{"formula": "Cs2LiAgThO4", "sg": "Cm", "case": "on the lattice of Rb2LiAgThO4", "xc": "HSE06", "lowest optical phonon frequency at Γ (imaginary shown as negative) [cm-1]": 53.07}
{"formula": "Ba₄Hg₂BiAsSb₂", "sg": "No. 6", "xc": "r2SCAN", "lowest optical phonon frequency at Γ (imaginary shown as negative) [cm-1]": 39.75}
{"formula": "InAl₂", "sg": "No. 12", "xc": "PBEsol", "lowest optical phonon frequency at Γ (imaginary shown as negative) [cm-1]": 41.29}
{"formula": "AgAuS₂", "sg": "No. 12", "case": "+1% uniaxial strain along [100]", "xc": "LDA", "lowest optical phonon frequency at Γ (imaginary shown as negative) [cm-1]": 57.79}